W2Mo, (101) film, about 12 Å thick ({310} on the underlying cubic axes), with V for the outermost W / HSE06 hybrid DFT / work function φ: 3.80 eV
(001)-oriented MnNi2 surface [I41/amd], 10.8 Å film / DFT-LDA / work function φ: 4.89 eV
(001)-oriented B1 gallium phosphide surface, 10.2 Å film / r2SCAN meta-GGA / work function φ: 4.80 eV; vs expt.: GaP (F-43m): work function = 4.8 eV
(001)-oriented Al5Se8 surface [F-43m], 15.6 Å film / DFT (PBEsol) / work function φ: 5.70 eV
(10-10)-oriented In2AlAs3 surface [P-3m1], 13.6 Å film / DFT (PBEsol) / work function φ: 4.43 eV
(11-20)-oriented Co5Cu2 surface [R-3m], 3.7 Å film / r2SCAN+rVV10 / work function φ: 4.39 eV
HfZr2Se3Te3, antimony incorporated on the tellurium sublattice (site 3 of 3) in a sheet, 1 in 9 / vdW-DF3-opt2 (remark: doubtful) / work function φ: 5.32 eV
FePd2O6, 2D sheet / DFT-LDA (remark: doubtful) / work function φ: 7.35 eV
Nb4Mn5Al [P4/mmm], (110) surface, 6.4 Å film / DFT (PBEsol) / work function φ: 4.59 eV
RhInBi [F-43m], (110) surface, 20.5 Å film / r2SCAN+SOC / work function φ: 4.35 eV
(10-10)-oriented AuCu2Sn3 surface [P-3m1], 7.3 Å film / r2SCAN meta-GGA / work function φ: 4.31 eV
(110)-oriented Hf5Fe4Pd surface [P4/mmm], 8.7 Å film / SG4 / work function φ: 4.18 eV